Simulation summary

At the r²SCAN+D3(BJ) level, Sb substituting for S (site 2 of 6) in NbWS3Se (P3m1) (1 in 24) (remark: doubtful: the cells may differ in a second way, such as a distortion that only some of them made, so their differences needn't come from the stated change) shows a DOS within ~0.4 eV of EF of 0.438 states/eV per atom. According to HSE06, the Vac_Mo⁰ defect in Zr₂MoSi₂ (P4/mbm) (30-atom cell) has a DOS within ~0.4 eV of EF of 0.316 states/eV per atom. According to mBEEF, the Bi_Se defect (site 3 of 6) in NbWMoSe₆ (Cm) (1 in 18) has a DOS within ~0.4 eV of EF of 0.351 states/eV per atom. At the r²SCAN level, the Zn_Mg⁰ defect in MgLaZn₂In (I4̄m2) (25-atom cell) shows a DOS within ~0.4 eV of EF of 0.490 states/eV per atom.